Relaxed structures from a DFT study of Mn on Ga's site next to Sn on Ga's site in GaN (P63mc)

They can include metastable forms and reference structures, such as a clean host or a free molecule. Learned potentials proposed many of the starting structures, and made any amorphous part.

A periodic cell (Ga148MnN150Sn, charge +2, net moment 3 μB), relaxed in r2SCAN:
300
Lattice="15.919 0 0 -7.9595 13.7863 0 0 0 15.5531" pbc="T T T"
Ga 6.366 1.841 0
Ga 9.541 1.834 0.002
Ga 12.701 1.803 0.028
Ga 3.204 1.866 0.015
Ga 1.664 4.628 0.001
Ga 4.797 4.605 0
Ga 7.951 4.596 0
Ga 11.088 4.605 0.008
Ga -3.22 7.404 0.007
Ga 0.036 7.409 0.005
Ga 3.198 7.366 -0.001
Ga 6.37 7.352 -0.001
Ga 9.544 7.354 0
Ga -4.786 10.12 0.002
Ga -1.594 10.126 0.001
Ga 1.598 10.124 0
Ga 4.777 10.103 0.002
Ga 7.958 10.092 0.003
Ga -6.38 12.83 0.018
Ga 6.368 12.816 0.024
Ga -3.186 12.869 0.005
Ga -0.004 12.868 0.001
Ga 3.177 12.852 0.006
N -0.017 1.802 1.875
N 1.593 4.593 1.945
N 3.176 1.837 1.953
N 6.363 1.837 1.95
N 9.551 1.836 1.952
N 12.734 1.833 1.961
N -1.59 4.591 2.031
N 4.776 4.594 1.95
N 7.96 4.593 1.951
N 11.146 4.591 1.953
N 3.183 7.349 1.95
N 6.368 7.349 1.951
N 9.554 7.348 1.952
N -3.183 7.351 1.952
N 0 7.352 1.951
N -4.778 10.107 1.952
N -1.594 10.11 1.952
N 1.592 10.109 1.952
N 4.774 10.103 1.952
N 7.959 10.102 1.954
N 6.362 12.848 1.963
N -6.372 12.853 1.957
N -3.188 12.867 1.954
N -0.002 12.867 1.952
N 3.183 12.863 1.956
Ga 1.616 0.886 2.597
Ga 4.781 0.914 2.598
Ga 7.955 0.916 2.595
Ga 11.126 0.905 2.606
Ga 14.3 0.88 2.605
Ga 0.035 3.67 2.611
Ga 3.196 3.678 2.602
Ga 6.369 3.675 2.596
Ga 9.541 3.672 2.6
Ga 12.7 3.657 2.637
Ga 1.596 6.441 2.6
Ga 4.778 6.434 2.595
Ga 7.958 6.431 2.595
Ga 11.139 6.434 2.602
Ga -1.591 6.477 2.632
Ga -3.185 9.199 2.599
Ga 0.001 9.202 2.598
Ga 3.182 9.188 2.596
Ga 6.366 9.183 2.597
Ga 9.551 9.185 2.597
Ga -4.769 11.938 2.601
Ga -1.592 11.949 2.596
Ga 1.586 11.946 2.597
Ga 4.763 11.93 2.604
Ga 7.957 11.928 2.608
N 1.584 0.918 4.535
N 4.772 0.918 4.545
N 7.958 0.918 4.544
N 14.328 0.916 4.543
N 0.003 3.659 4.539
N 3.183 3.674 4.545
N 6.367 3.674 4.545
N 9.552 3.674 4.548
N 1.589 6.429 4.546
N 4.775 6.431 4.544
N 7.96 6.431 4.544
N 11.145 6.43 4.549
N -3.185 9.189 4.547
N -0.001 9.189 4.546
N 3.182 9.188 4.545
N 6.366 9.188 4.547
N 9.551 9.188 4.546
N -4.777 11.947 4.548
N -1.594 11.948 4.545
N 1.59 11.947 4.547
N 11.143 0.916 4.55
N 12.732 3.671 4.564
N -1.591 6.433 4.561
N 4.773 11.945 4.551
N 7.958 11.943 4.551
Ga -0.001 1.826 5.2
Ga 3.186 1.837 5.186
Ga 6.367 1.837 5.187
Ga 9.547 1.836 5.19
Ga 12.73 1.829 5.199
Ga -1.593 4.592 5.192
Ga 1.599 4.595 5.191
Ga 4.78 4.596 5.187
Ga 7.957 4.595 5.187
Ga 11.135 4.597 5.199
Ga -3.19 7.356 5.197
Ga 0.005 7.358 5.196
Ga 3.186 7.352 5.186
Ga 6.368 7.35 5.186
Ga 9.548 7.351 5.187
Ga -4.778 10.108 5.189
Ga -1.593 10.111 5.188
Ga 1.592 10.11 5.187
Ga 4.774 10.104 5.19
Ga 7.958 10.102 5.191
Ga -6.369 12.858 5.189
Ga -3.184 12.866 5.189
Ga -0.002 12.867 5.187
Ga 3.18 12.862 5.192
Ga 6.365 12.855 5.192
N -0.001 1.837 7.144
N 3.181 1.836 7.135
N 6.366 1.837 7.138
N 9.551 1.837 7.14
N 12.736 1.836 7.145
N -1.59 4.593 7.141
N 1.59 4.594 7.138
N 4.775 4.595 7.136
N 7.959 4.595 7.137
N 11.144 4.594 7.147
N -3.184 7.353 7.145
N 0 7.354 7.143
N 3.185 7.353 7.135
N 6.368 7.352 7.137
N 9.551 7.352 7.138
N -4.777 10.111 7.139
N -1.593 10.111 7.137
N 1.592 10.11 7.137
N 4.776 10.109 7.14
N 7.959 10.11 7.141
N -6.37 12.868 7.139
N -3.186 12.868 7.139
N -0.001 12.868 7.138
N 3.184 12.866 7.142
N 6.367 12.866 7.14
Ga 1.595 0.916 7.778
Ga 4.776 0.918 7.776
Ga 7.957 0.918 7.777
Ga 11.139 0.916 7.779
Ga 14.325 0.913 7.779
Ga 0.001 3.677 7.779
Ga 3.188 3.675 7.772
Ga 6.368 3.676 7.775
Ga 9.547 3.674 7.777
Ga 12.734 3.675 7.781
Ga -1.592 6.436 7.778
Ga 1.595 6.437 7.772
Ga 4.777 6.434 7.774
Ga 7.958 6.433 7.776
Ga 11.139 6.436 7.777
Ga -3.184 9.196 7.776
Ga 0 9.196 7.775
Ga 3.183 9.191 7.776
Ga 6.367 9.189 7.777
Ga 9.551 9.19 7.778
Ga -4.776 11.948 7.777
Ga -1.592 11.95 7.776
Ga 1.589 11.948 7.776
Ga 4.774 11.945 7.779
Ga 7.959 11.945 7.779
N 1.593 0.92 9.733
N 4.774 0.921 9.731
N 7.959 0.92 9.731
N 11.143 0.919 9.734
N 14.327 0.916 9.734
N 0.001 3.681 9.738
N 3.188 3.676 9.727
N 6.368 3.676 9.728
N 9.549 3.675 9.73
N 12.737 3.675 9.742
N -1.592 6.436 9.737
N 1.596 6.439 9.724
N 4.777 6.435 9.727
N 7.96 6.434 9.729
N 11.141 6.436 9.729
N -3.185 9.197 9.729
N 0 9.198 9.727
N 3.185 9.194 9.729
N 6.368 9.192 9.73
N 9.551 9.192 9.731
N 4.778 11.95 9.734
N -4.779 11.952 9.732
N -1.594 11.952 9.729
N 1.591 11.951 9.729
N 7.959 11.95 9.736
Ga 0 1.836 10.346
Ga 1.605 4.606 10.349
Ga 3.187 1.84 10.362
Ga 6.368 1.84 10.365
Ga 9.548 1.838 10.366
Ga 12.734 1.83 10.359
Ga -1.593 4.601 10.362
Ga 4.782 4.599 10.361
Ga 7.957 4.597 10.364
Ga 11.134 4.6 10.356
Ga -3.192 7.362 10.355
Ga 0.008 7.363 10.353
Ga 3.19 7.358 10.363
Ga 6.369 7.354 10.365
Ga 9.547 7.355 10.366
Ga -4.779 10.113 10.365
Ga -1.592 10.115 10.364
Ga 1.594 10.114 10.364
Ga 4.777 10.109 10.366
Ga 7.959 10.107 10.366
Ga -6.368 12.866 10.366
Ga -3.184 12.869 10.365
Ga -0.001 12.868 10.366
Ga 3.182 12.864 10.366
Ga 6.367 12.863 10.369
N 0 1.842 12.314
N 3.178 1.842 12.33
N 6.365 1.839 12.322
N 9.553 1.837 12.323
N 12.742 1.826 12.33
N -1.592 4.603 12.349
N 1.611 4.61 12.307
N 4.782 4.6 12.316
N 7.959 4.597 12.319
N 11.135 4.599 12.315
N -3.194 7.366 12.313
N 0.01 7.366 12.311
N 3.189 7.359 12.319
N 6.37 7.355 12.32
N 9.551 7.354 12.322
N -4.781 10.118 12.321
N -1.593 10.116 12.32
N 1.595 10.115 12.318
N 4.779 10.114 12.322
N 7.959 10.112 12.322
N -6.372 12.876 12.334
N -3.187 12.871 12.322
N -0.001 12.869 12.321
N 3.185 12.866 12.322
N 6.37 12.874 12.337
Ga 1.589 0.925 12.925
Ga 14.338 0.919 12.94
Ga 0.033 3.686 12.889
Ga 3.2 3.685 12.948
Ga 12.709 3.667 12.906
Ga 1.601 6.449 12.948
Ga -1.592 6.476 12.901
Ga 4.778 0.919 12.955
Ga 7.957 0.918 12.956
Ga 11.135 0.909 12.953
Ga 6.37 3.678 12.955
Ga 9.541 3.675 12.953
Ga 4.78 6.438 12.954
Ga 7.958 6.434 12.957
Ga 11.139 6.439 12.952
Ga -3.188 9.207 12.951
Ga 0.003 9.208 12.951
Ga 3.186 9.197 12.955
Ga 6.367 9.19 12.957
Ga 9.55 9.192 12.957
Ga 4.771 11.945 12.959
Ga 7.959 11.94 12.961
Ga -4.774 11.952 12.956
Ga -1.593 11.954 12.957
Ga 1.589 11.95 12.956
N 1.538 0.931 14.944
N 4.756 0.921 14.913
N 7.955 0.919 14.911
N 11.146 0.905 14.912
N 0.105 3.64 14.868
N 12.666 3.627 14.883
N 3.204 3.681 14.906
N 6.369 3.673 14.91
N 9.539 3.669 14.909
N 1.594 6.448 14.909
N 4.777 6.436 14.91
N 7.961 6.431 14.912
N 11.149 6.431 14.912
N -1.59 6.537 14.877
N -3.191 9.216 14.908
N 0.002 9.217 14.907
N 3.183 9.198 14.911
N 6.367 9.189 14.912
N 9.553 9.19 14.913
N 4.774 11.948 14.915
N 7.957 11.937 14.917
N -4.785 11.963 14.913
N -1.599 11.958 14.912
N 1.589 11.955 14.911
N 14.381 0.912 14.966
Sn -1.584 4.607 15.531
Mn 0.013 1.786 15.551

A periodic cell (Ga148MnN150Sn, charge +1, net moment 4 μB), relaxed in r2SCAN:
300
Lattice="15.919 0 0 -7.9595 13.7863 0 0 0 15.5531" pbc="T T T"
Ga 3.23 1.845 0.009
Ga 6.376 1.84 0.001
Ga 9.53 1.836 0.003
Ga 12.67 1.796 0.016
Ga 4.793 4.604 -0.001
Ga 7.947 4.602 0.001
Ga 11.083 4.608 0.006
Ga -3.217 7.396 0.006
Ga 0.033 7.393 0.001
Ga 3.194 7.359 -0.001
Ga 6.369 7.36 0
Ga 9.541 7.363 0
Ga -4.781 10.118 0.003
Ga -1.592 10.119 0
Ga 1.597 10.117 0
Ga 4.775 10.107 0.002
Ga 7.957 10.116 0.002
Ga -6.353 12.856 0.013
Ga -3.179 12.869 0.001
Ga -0.002 12.867 0
Ga 3.172 12.856 0.002
Ga 6.356 12.857 0.013
N -0.001 1.784 1.937
N 1.591 4.583 1.943
N 3.193 1.835 1.959
N 6.37 1.839 1.954
N 9.548 1.838 1.955
N 12.724 1.834 1.961
N -1.59 4.582 2.029
N 4.778 4.596 1.952
N 7.958 4.597 1.953
N 11.142 4.594 1.954
N -3.182 7.346 1.954
N -0.001 7.346 1.95
N 3.181 7.346 1.951
N 6.367 7.353 1.952
N 9.552 7.352 1.953
N -4.774 10.103 1.955
N -1.591 10.105 1.953
N 1.591 10.106 1.952
N 4.772 10.103 1.954
N 7.959 10.108 1.954
N -6.362 12.851 1.961
N -3.182 12.864 1.954
N 0 12.865 1.953
N 3.18 12.863 1.955
N 6.36 12.853 1.961
Ga 1.613 0.894 2.596
Ga 4.785 0.914 2.598
Ga 7.956 0.915 2.596
Ga 11.127 0.908 2.604
Ga 14.312 0.896 2.6
Ga 0.035 3.636 2.606
Ga 3.195 3.671 2.596
Ga 6.368 3.675 2.595
Ga 9.54 3.673 2.599
Ga 12.699 3.654 2.631
Ga 1.595 6.426 2.594
Ga 4.778 6.433 2.593
Ga 7.957 6.435 2.594
Ga 11.138 6.435 2.6
Ga -1.59 6.462 2.626
Ga -3.184 9.194 2.599
Ga 0.002 9.194 2.596
Ga 3.182 9.186 2.594
Ga 6.367 9.189 2.595
Ga 9.55 9.19 2.596
Ga -4.768 11.939 2.599
Ga -1.591 11.946 2.594
Ga 1.588 11.944 2.595
Ga 4.767 11.937 2.599
Ga 7.959 11.941 2.599
N 1.594 0.913 4.546
N 4.778 0.915 4.548
N 7.959 0.916 4.547
N 14.323 0.915 4.549
N 0.003 3.659 4.544
N 3.185 3.674 4.545
N 6.368 3.675 4.546
N 9.551 3.675 4.548
N 1.59 6.426 4.544
N 4.776 6.432 4.544
N 7.959 6.433 4.545
N 11.143 6.431 4.549
N -3.183 9.186 4.548
N 0 9.186 4.546
N 3.182 9.187 4.545
N 6.367 9.19 4.546
N 9.551 9.19 4.547
N -4.773 11.944 4.549
N -1.592 11.944 4.546
N 1.59 11.945 4.546
N 4.772 11.944 4.549
N 7.959 11.946 4.549
N 11.14 0.915 4.552
N 12.73 3.671 4.563
N -1.592 6.43 4.56
Ga 0.001 1.822 5.193
Ga 3.187 1.834 5.186
Ga 6.368 1.837 5.187
Ga 9.547 1.836 5.189
Ga 12.731 1.828 5.197
Ga -1.59 4.587 5.19
Ga 1.596 4.59 5.189
Ga 4.778 4.595 5.184
Ga 7.957 4.596 5.186
Ga 11.135 4.596 5.196
Ga 3.185 7.35 5.183
Ga -3.188 7.353 5.195
Ga 0.005 7.353 5.192
Ga 6.367 7.353 5.185
Ga 9.548 7.353 5.187
Ga -4.777 10.107 5.189
Ga -1.592 10.108 5.187
Ga 1.592 10.107 5.186
Ga 4.774 10.105 5.187
Ga 7.958 10.107 5.188
Ga -6.366 12.86 5.189
Ga -3.182 12.864 5.188
Ga -0.001 12.865 5.187
Ga 3.181 12.861 5.189
Ga 6.365 12.858 5.189
N 0 1.834 7.143
N 3.184 1.836 7.137
N 6.367 1.838 7.138
N 9.55 1.838 7.139
N 12.734 1.836 7.146
N -1.59 4.592 7.14
N 1.59 4.592 7.139
N 4.776 4.596 7.135
N 7.958 4.597 7.137
N 11.142 4.595 7.144
N -3.184 7.352 7.143
N 0 7.352 7.141
N 3.184 7.352 7.134
N 6.367 7.354 7.137
N 9.55 7.354 7.138
N -4.777 10.11 7.14
N -1.592 10.109 7.137
N 1.592 10.109 7.137
N 4.775 10.109 7.139
N 7.959 10.111 7.141
N -6.368 12.866 7.141
N -3.184 12.866 7.14
N -0.001 12.866 7.138
N 3.183 12.865 7.14
N 6.367 12.865 7.141
Ga 1.595 0.916 7.778
Ga 4.777 0.918 7.776
Ga 7.957 0.917 7.776
Ga 11.138 0.915 7.778
Ga 14.326 0.914 7.78
Ga 0.001 3.672 7.781
Ga 3.188 3.674 7.772
Ga 6.367 3.676 7.775
Ga 9.546 3.675 7.776
Ga 12.733 3.675 7.778
Ga -1.592 6.433 7.777
Ga 1.595 6.434 7.772
Ga 4.776 6.434 7.774
Ga 7.958 6.435 7.776
Ga 11.139 6.436 7.777
Ga -3.184 9.194 7.776
Ga 0 9.193 7.775
Ga 3.184 9.19 7.775
Ga 6.367 9.191 7.778
Ga 9.55 9.192 7.778
Ga -4.776 11.948 7.779
Ga -1.592 11.948 7.777
Ga 1.59 11.947 7.777
Ga 4.775 11.946 7.779
Ga 7.959 11.948 7.781
N 1.594 0.92 9.732
N 4.776 0.92 9.729
N 7.958 0.919 9.729
N 11.139 0.918 9.73
N 14.326 0.918 9.733
N 0 3.676 9.739
N 3.189 3.676 9.724
N 6.368 3.677 9.727
N 9.547 3.676 9.728
N 12.732 3.677 9.735
N -1.593 6.436 9.733
N 1.595 6.438 9.723
N 4.777 6.436 9.727
N 7.958 6.436 9.729
N 11.139 6.438 9.728
N -3.185 9.196 9.729
N 0 9.195 9.727
N 3.184 9.193 9.728
N 6.368 9.194 9.731
N 9.549 9.195 9.731
N -1.593 11.949 9.73
N 1.591 11.949 9.729
N -4.777 11.952 9.733
N 4.777 11.951 9.733
N 7.959 11.953 9.737
Ga 0.001 1.83 10.365
Ga 3.188 1.84 10.365
Ga 6.368 1.84 10.365
Ga 9.547 1.839 10.365
Ga 12.73 1.832 10.357
Ga -1.596 4.598 10.36
Ga 1.604 4.601 10.35
Ga 4.78 4.599 10.363
Ga 7.956 4.599 10.365
Ga 11.132 4.601 10.356
Ga -3.191 7.36 10.356
Ga 0.006 7.359 10.355
Ga 3.188 7.357 10.365
Ga 6.367 7.357 10.367
Ga 9.546 7.358 10.367
Ga -4.779 10.114 10.367
Ga -1.592 10.113 10.366
Ga 1.593 10.112 10.365
Ga 4.776 10.111 10.368
Ga 7.958 10.114 10.37
Ga -6.367 12.87 10.373
Ga -3.183 12.869 10.368
Ga -0.001 12.868 10.367
Ga 3.181 12.865 10.367
Ga 6.366 12.868 10.375
N 0.001 1.831 12.328
N 3.19 1.844 12.321
N 6.369 1.842 12.318
N 9.547 1.841 12.319
N 12.726 1.832 12.315
N -1.601 4.601 12.336
N 1.612 4.606 12.302
N 4.783 4.602 12.316
N 7.956 4.602 12.318
N 11.127 4.604 12.313
N -3.195 7.364 12.313
N 0.008 7.36 12.312
N 3.187 7.358 12.319
N 6.369 7.36 12.32
N 9.548 7.36 12.322
N -4.78 10.117 12.321
N -1.592 10.112 12.32
N 1.594 10.112 12.319
N 4.776 10.114 12.322
N 7.958 10.12 12.325
N -6.367 12.876 12.332
N -3.183 12.87 12.322
N -0.001 12.868 12.32
N 3.181 12.866 12.321
N 6.365 12.877 12.335
Ga 0.028 3.682 12.894
Ga 12.703 3.667 12.905
Ga -1.594 6.467 12.906
Ga 1.609 0.925 12.965
Ga 4.783 0.92 12.96
Ga 7.956 0.919 12.958
Ga 11.128 0.913 12.956
Ga 14.315 0.926 12.964
Ga 3.2 3.681 12.951
Ga 6.369 3.679 12.957
Ga 9.538 3.677 12.954
Ga 1.599 6.44 12.952
Ga 4.78 6.439 12.957
Ga 7.956 6.439 12.958
Ga 11.135 6.441 12.953
Ga -3.188 9.204 12.954
Ga 0.003 9.201 12.953
Ga 3.186 9.195 12.958
Ga 6.368 9.197 12.96
Ga 9.548 9.198 12.96
Ga 1.589 11.949 12.958
Ga 4.772 11.949 12.963
Ga -4.773 11.952 12.962
Ga -1.592 11.952 12.959
Ga 7.96 11.955 12.967
N 0.09 3.66 14.839
N 1.668 0.91 14.937
N 4.8 0.917 14.913
N 7.955 0.916 14.911
N 11.104 0.905 14.91
N 14.261 0.925 14.941
N 12.644 3.634 14.879
N 3.213 3.677 14.906
N 6.371 3.677 14.911
N 9.531 3.674 14.91
N 1.596 6.438 14.91
N 4.78 6.439 14.911
N 7.959 6.438 14.913
N 11.141 6.438 14.913
N -1.597 6.527 14.88
N -3.188 9.208 14.91
N 0.003 9.206 14.908
N 3.183 9.193 14.912
N 6.369 9.197 14.914
N 9.55 9.198 14.915
N -4.768 11.946 14.915
N -1.591 11.949 14.913
N 1.586 11.946 14.912
N 4.768 11.945 14.916
N 7.96 11.962 14.921
Mn 0.016 1.731 15.538
Sn -1.583 4.583 15.525
Ga 1.647 4.597 15.543

A periodic cell (Ga148MnN150Sn, net moment 5 μB), relaxed in r2SCAN:
300
Lattice="15.919 0 0 -7.9595 13.7863 0 0 0 15.5531" pbc="T T T"
Ga -0.001 1.835 0.002
Ga 3.182 1.837 0.002
Ga 6.366 1.84 0.001
Ga 9.55 1.841 0.002
Ga 12.735 1.838 0
Ga -1.595 4.588 0.004
Ga 1.593 4.587 0.005
Ga 4.776 4.595 0.002
Ga 7.959 4.597 0
Ga 11.141 4.598 -0.001
Ga -0.007 7.315 0.039
Ga -3.188 7.358 0.017
Ga 3.186 7.35 0.008
Ga 6.37 7.352 0.001
Ga -4.777 10.108 0.012
Ga 1.622 10.128 0.039
Ga 4.784 10.112 0.006
Ga 7.962 10.11 -0.001
Ga -3.192 12.868 0.001
Ga -0.004 12.872 0.007
Ga 3.188 12.873 0.004
Ga 6.37 12.867 -0.001
Ga -1.633 10.128 0.056
N -0.002 1.838 1.954
N 3.182 1.839 1.954
N 6.367 1.84 1.953
N 9.551 1.838 1.954
N 12.734 1.837 1.953
N -1.592 4.592 1.956
N 1.592 4.595 1.956
N 4.775 4.596 1.954
N 7.958 4.595 1.953
N 11.141 4.592 1.953
N -3.183 7.34 1.977
N -0.001 7.348 1.975
N 3.182 7.353 1.958
N 6.366 7.353 1.953
N 9.55 7.353 1.953
N -4.788 10.116 1.974
N -1.584 10.12 1.997
N 1.598 10.113 1.975
N 4.774 10.11 1.957
N 7.955 10.111 1.953
N -6.371 12.87 1.953
N -3.184 12.868 1.956
N 0.001 12.869 1.959
N 3.183 12.868 1.955
N 6.366 12.867 1.952
Ga 1.59 0.919 2.592
Ga 4.775 0.92 2.592
Ga 7.959 0.923 2.593
Ga 11.143 0.921 2.593
Ga 14.326 0.918 2.592
Ga -0.001 3.673 2.594
Ga 3.185 3.675 2.594
Ga 6.368 3.677 2.592
Ga 9.55 3.677 2.591
Ga 12.732 3.675 2.592
Ga -1.598 6.426 2.609
Ga 1.595 6.429 2.604
Ga 4.778 6.432 2.594
Ga 7.96 6.434 2.59
Ga 11.139 6.43 2.596
Ga -3.192 9.189 2.591
Ga 0.001 9.192 2.611
Ga 3.19 9.189 2.605
Ga 6.369 9.19 2.593
Ga 9.547 9.191 2.595
Ga 4.777 11.95 2.594
Ga 7.959 11.948 2.591
Ga -4.78 11.95 2.597
Ga -1.593 11.958 2.61
Ga 1.592 11.956 2.604
N 1.591 0.92 4.544
N 4.775 0.923 4.543
N 7.959 0.922 4.545
N 11.142 0.92 4.546
N 14.326 0.919 4.545
N 0 3.675 4.545
N 3.184 3.677 4.546
N 6.367 3.677 4.545
N 9.549 3.676 4.544
N 12.733 3.675 4.544
N 4.776 6.433 4.546
N 7.957 6.432 4.543
N 11.139 6.431 4.548
N -3.186 9.191 4.549
N 6.366 9.19 4.545
N 9.547 9.189 4.548
N 4.775 11.949 4.546
N 7.957 11.949 4.543
N -4.778 11.952 4.548
N -1.591 6.43 4.557
N 1.594 6.432 4.553
N 0.003 9.19 4.559
N 3.185 9.19 4.554
N 1.592 11.95 4.553
N -1.592 11.953 4.558
Ga -0.001 1.836 5.184
Ga 3.182 1.838 5.183
Ga 6.366 1.84 5.184
Ga 9.551 1.84 5.184
Ga 12.735 1.838 5.184
Ga -1.594 4.59 5.185
Ga 1.592 4.591 5.185
Ga 4.776 4.595 5.185
Ga 7.959 4.596 5.184
Ga 11.141 4.594 5.184
Ga -3.189 7.352 5.182
Ga 0 7.35 5.19
Ga 3.187 7.35 5.187
Ga 6.368 7.352 5.184
Ga 9.548 7.352 5.183
Ga -4.779 10.111 5.181
Ga -1.596 10.11 5.186
Ga 1.593 10.111 5.191
Ga 4.779 10.111 5.186
Ga 7.958 10.111 5.183
Ga -6.37 12.868 5.183
Ga -3.189 12.872 5.184
Ga 0 12.873 5.186
Ga 3.186 12.87 5.186
Ga 6.368 12.868 5.185
N -0.001 1.837 7.136
N 3.182 1.839 7.135
N 6.367 1.84 7.136
N 9.551 1.839 7.137
N 12.735 1.837 7.137
N -1.593 4.588 7.134
N 1.592 4.592 7.136
N 4.775 4.595 7.137
N 7.958 4.596 7.136
N 11.142 4.592 7.134
N -3.188 7.35 7.132
N 0.002 7.351 7.143
N 3.186 7.351 7.138
N 6.367 7.352 7.137
N 9.547 7.351 7.131
N -4.78 10.112 7.131
N -1.593 10.111 7.143
N 1.594 10.112 7.146
N 4.778 10.112 7.137
N 7.956 10.112 7.133
N -6.372 12.869 7.134
N -3.188 12.873 7.131
N 0.002 12.873 7.135
N 3.186 12.869 7.138
N 6.367 12.868 7.137
Ga 1.591 0.918 7.776
Ga 4.774 0.922 7.775
Ga 7.959 0.924 7.777
Ga 11.143 0.922 7.775
Ga 14.327 0.919 7.776
Ga -0.001 3.673 7.775
Ga 3.185 3.674 7.775
Ga 6.368 3.677 7.776
Ga 9.55 3.677 7.776
Ga 12.732 3.675 7.776
Ga -1.599 6.427 7.763
Ga 1.597 6.428 7.769
Ga 4.779 6.432 7.777
Ga 7.96 6.434 7.777
Ga 11.137 6.431 7.772
Ga -3.194 9.188 7.773
Ga -0.001 9.19 7.772
Ga 3.191 9.189 7.769
Ga 6.37 9.19 7.775
Ga 9.547 9.189 7.77
Ga 4.778 11.949 7.776
Ga 7.96 11.948 7.777
Ga -4.779 11.95 7.77
Ga -1.596 11.959 7.762
Ga 1.592 11.956 7.77
N 1.591 0.921 9.727
N 4.775 0.926 9.727
N 7.959 0.924 9.729
N 11.142 0.922 9.728
N 14.326 0.919 9.729
N 0.001 3.673 9.727
N 3.186 3.675 9.728
N 6.367 3.678 9.729
N 9.548 3.676 9.728
N 12.731 3.674 9.728
N -1.594 6.42 9.708
N 1.602 6.425 9.723
N 4.776 6.433 9.731
N 7.956 6.432 9.728
N 11.133 6.428 9.716
N -3.196 9.186 9.722
N 0.005 9.186 9.741
N 3.194 9.187 9.724
N 6.368 9.189 9.727
N 9.541 9.185 9.713
N 4.776 11.949 9.73
N 7.959 11.948 9.729
N -4.777 11.958 9.714
N -1.595 11.97 9.708
N 1.592 11.959 9.725
Ga -0.005 7.323 10.316
Ga -1.614 10.132 10.317
Ga 1.613 10.122 10.323
Ga 0 1.835 10.368
Ga 3.182 1.837 10.367
Ga 6.366 1.841 10.368
Ga 9.55 1.842 10.368
Ga 12.735 1.839 10.368
Ga -1.595 4.586 10.366
Ga 1.593 4.585 10.364
Ga 4.777 4.594 10.367
Ga 7.959 4.597 10.368
Ga 11.139 4.597 10.371
Ga -3.19 7.338 10.369
Ga 3.187 7.35 10.365
Ga 6.37 7.353 10.368
Ga 9.552 7.354 10.366
Ga -4.796 10.118 10.37
Ga 4.785 10.111 10.365
Ga 7.962 10.108 10.37
Ga -6.367 12.868 10.37
Ga -3.193 12.873 10.362
Ga -0.005 12.874 10.367
Ga 3.189 12.874 10.365
Ga 6.371 12.867 10.369
N -1.594 10.222 12.244
N -0.001 1.833 12.32
N 3.181 1.841 12.32
N 6.365 1.843 12.322
N 9.551 1.839 12.322
N 12.736 1.833 12.32
N -1.584 4.553 12.318
N 1.597 4.577 12.319
N 4.774 4.596 12.321
N 7.956 4.596 12.322
N 11.131 4.576 12.322
N -3.18 7.24 12.281
N 0 7.257 12.288
N 3.182 7.352 12.324
N 6.365 7.352 12.322
N 9.548 7.352 12.319
N 4.789 10.114 12.319
N 7.936 10.111 12.32
N -4.884 10.172 12.277
N 1.681 10.152 12.294
N -6.382 12.889 12.321
N -3.199 12.887 12.316
N 0.009 12.887 12.323
N 3.197 12.879 12.319
N 6.367 12.869 12.321
Sn -0.018 9.196 12.949
Ga 1.588 0.922 12.962
Ga 4.769 0.928 12.961
Ga 7.96 0.935 12.962
Ga 11.146 0.929 12.961
Ga 14.328 0.918 12.96
Ga 0.002 3.66 12.964
Ga 3.19 3.668 12.962
Ga 6.368 3.679 12.961
Ga 9.546 3.675 12.962
Ga 12.727 3.668 12.957
Ga -1.635 6.376 12.961
Ga 1.619 6.391 12.967
Ga 4.783 6.429 12.962
Ga 7.964 6.435 12.959
Ga 11.145 6.426 12.954
Mn -3.243 9.177 12.977
Ga 3.236 9.185 12.969
Ga 6.373 9.189 12.963
Ga 9.544 9.201 12.954
Ga -4.794 11.947 12.955
Ga 7.962 11.947 12.956
Ga -1.609 12.001 12.962
Ga 1.609 11.996 12.964
Ga 4.784 11.952 12.961
N 1.591 0.922 14.916
N 4.775 0.922 14.915
N 7.959 0.921 14.916
N 11.142 0.92 14.914
N 14.326 0.919 14.914
N 0.001 3.674 14.917
N 3.185 3.677 14.915
N 6.366 3.678 14.914
N 9.548 3.675 14.916
N 12.733 3.674 14.913
N -1.591 6.427 14.917
N 1.59 6.433 14.917
N 4.773 6.434 14.915
N 7.959 6.434 14.914
N 11.144 6.431 14.915
N 3.184 9.191 14.918
N 6.365 9.19 14.916
N 9.547 9.192 14.915
N 1.592 11.948 14.916
N 4.774 11.948 14.915
N 7.958 11.948 14.913
N -4.779 11.951 14.916
N -1.59 11.951 14.918
N -3.182 9.192 15.033
N 0.002 9.192 15.007
Ga 9.555 7.356 15.549
Ga -6.368 12.866 15.551
